formula & case & functional & remark & result & expt. \\
\hline
ZnCO$_3$(10$\bar{1}$4) (R$\bar{3}$c) with a HfB$_2$(10$\bar{1}$1) (P6/mmm) overlayer & - & r2SCAN+rVV10 with HSE06 band edges & this method failed a lab check: a barrier's change between two metals on one substrate & n-type Schottky barrier 2.19 eV; p-type Schottky barrier 3.65 eV & - \\
ThTe(100) (Pm$\bar{3}$m) on top of LiAlSi(110) (F$\bar{4}$3m) & - & r2SCAN+rVV10 & this method failed a lab check: work of separation & work of separation W$_{sep}$ 2.35 J/m^2 & - \\
2D heterostructure MoTeS/WTeS & - & r2SCAN+rVV10 with HSE06 band edges & this method failed a lab check: barrier for holes & valence band offset of WTeS with respect to MoTeS 0.178 eV & - \\
TiSi(010) film on Si(110) substrate, La on the Ti site at the interface & 0.8 × 10¹⁴ atoms per square centimeter & r2SCAN & an idealized interface; this method failed its lab check & electron barrier change due to interface doping, Φ$_{Bn}$(doped) − Φ$_{Bn}$(clean) -0.01 eV & - \\
Er3Si5 on Si(111), with segregated In & - & r2SCAN & - & specific interface energy γ$_i$ 0.57 J/m^2 & - \\
Y$_4$C$_5$(010) (Pbam) on top of ZrSe$_3$(001) (P2$_1$/m) & - & r2SCAN+rVV10 & - & d$_{min}$ (film–substrate) 2.77 Å; interface dipole barrier -1.65 eV & - \\
NbGa$_3$(001) (I4/mmm) on top of ZnGa$_2$Se$_4$(100) (I$\bar{4}$) & - & r2SCAN+rVV10 & this method failed a lab check: work of separation & work of separation W$_{sep}$ 1.10 J/m^2 & - \\
P63/mmc Hf(10-11) on Ima2 Ba2In2O5(100) & - & r2SCAN+rVV10 with HSE06 band edges & this method failed a lab check: a barrier's change between two metals on one substrate & n-type Schottky barrier -0.50 eV; p-type Schottky barrier 2.67 eV & - \\
CuGaS$_2$(110) (I$\bar{4}$2d)/ZnS(110) (F$\bar{4}$3m) heterojunction & - & r2SCAN+rVV10 with dielectric-dependent hybrid r2SCAN band edges & this method missed its lab check & conduction band offset of CuGaS$_2$ with respect to ZnS -0.43 eV & - \\
Te(10$\bar{1}$0) (P3$_1$21)/CdS(100) (F$\bar{4}$3m) heterojunction & - & r2SCAN+rVV10 with HSE06 band edges & - & valence band offset of Te with respect to CdS 1.05 eV; conduction band offset of Te with respect to CdS -0.65 eV & Te on CdS: Schottky barrier for electrons 1.1 eV \\
InP(110) (F$\bar{4}$3m) on top of BAs(110) (F$\bar{4}$3m) & - & r2SCAN+rVV10 & - & work of separation W$_{sep}$ 1.43 J/m^2; d$_{min}$ (film–substrate) 1.95 Å; interface dipole barrier -0.74 eV & - \\
NbPt$_2$ on top of SiGe(110) & - & r2SCAN & - & specific interface energy γ$_i$ -0.01 J/m^2 & - \\
Ga$_2$AsP(100) (P$\bar{4}$m2) [zincblende (110)]/GaAs(110) (F$\bar{4}$3m) heterojunction & - & HSE06 & not checked against measurements & valence band offset of Ga$_2$AsP with respect to GaAs -0.23 eV; conduction band offset of Ga$_2$AsP with respect to GaAs 0.20 eV & - \\
Y$_3$Si$_5$ on top of Si(001), with Li segregation & - & r2SCAN & - & specific interface energy γ$_i$ 0.82 J/m^2 & - \\
Sc$_3$Si$_5$ on top of Si(111), with Sn segregation & - & r2SCAN with HSE06 band edges & this method failed its lab check & n-type Schottky barrier 0.15 eV; p-type Schottky barrier 0.97 eV & - \\
HfSSe on WS2 & - & r2SCAN+rVV10 with HSE06 band edges & - & conduction band offset of HfSSe with respect to WS$_2$ -0.973 eV & - \\
WSi$_2$(110) (I4/mmm) on top of Pr$_2$O$_3$(0001) (P$\bar{3}$m1) & - & r2SCAN+rVV10 & this method failed a lab check: work of separation & work of separation W$_{sep}$ 1.26 J/m^2 & - \\
LaSn$_3$ on top of ZnO(000$\bar{1}$) & - & r2SCAN with HSE06 band edges & this method failed its lab check & n-type Schottky barrier -0.01 eV; p-type Schottky barrier 2.51 eV & - \\
InGaAs$_2$(001) (P$\bar{4}$m2) [zincblende (100)] on top of Mg$_2$NF(001) (I4$_1$/amd) & - & r2SCAN+rVV10 & - & work of separation W$_{sep}$ 1.21 J/m^2; d$_{min}$ (film–substrate) 1.98 Å; interface dipole barrier 1.72 eV & - \\
Nb(110) (Im$\bar{3}$m) on top of WS$_2$(0001) (P6$_3$/mmc) & - & r2SCAN+rVV10 & this method failed a lab check: work of separation & work of separation W$_{sep}$ 1.43 J/m^2 & - \\
Ta$_3$B$_2$(111) (P4/mbm) on top of PdTe(10$\bar{1}$0) (P6$_3$/mmc) & - & r2SCAN+rVV10 & - & work of separation W$_{sep}$ 2.91 J/m^2; d$_{min}$ (film–substrate) 2.26 Å; ΔΦ (Ta$_3$B$_2$ relative to PdTe) -0.63 eV & - \\
Hg0.125Mg0.875S0.75Te0.25/InP on InP(110) & - & HSE06 with spin–orbit coupling & - & valence band offset of Hg$_{0.125}$Mg$_{0.875}$S$_{0.75}$Te$_{0.25}$ with respect to InP -0.659 eV; calculated band gap of Hg$_{0.125}$Mg$_{0.875}$S$_{0.75}$Te$_{0.25}$ 2.327 eV; calculated band gap of InP 1.384 eV & - \\
largely disordered Pb on amorphous HfO2 with 7 O/nm² between them & - & r2SCAN & a learned potential made the glass; this method failed its lab check & effective work function (EWF) 4.794 eV & - \\
ZnGa$_2$O$_4$(110) (Fd$\bar{3}$m) with a Hf$_5$Al$_3$N(10$\bar{1}$0) (P6$_3$/mcm) overlayer & - & r2SCAN+rVV10 with HSE06 band edges & this method failed a lab check: a barrier's change between two metals on one substrate & n-type Schottky barrier 0.09 eV; p-type Schottky barrier 4.33 eV & - \\